DFT results

SnSTe in Pmna
functional: OFR2
remark: doubtful: it includes the strain energy of another functional's geometry
energy relative to the Aem2 order: -35.73 meV/atom